First-principles data

Calculations on a (10-10) film of TaN (about 8 Å thick) with PBE yield a work function of 4.32 eV.